Calculations on Pt at the Zr position (PtZr) in monoclinic ZrO2 (P2_1/c) (charge -1, spin 1/2, about C1 symmetry, nucleus: Zr with 7 O at 1.99 to 2.32 Å, 3.97 Å from the atom with the most spin) with PBEsol on HSE06 geometries (remark: hardly checked against measurements for such a metal; this charge is never the stable one; the isotropic part lacks core polarization) yield a ⁹¹Zr anisotropic hyperfine coupling constant b (A∥ = a + 2b) of -1.57 MHz.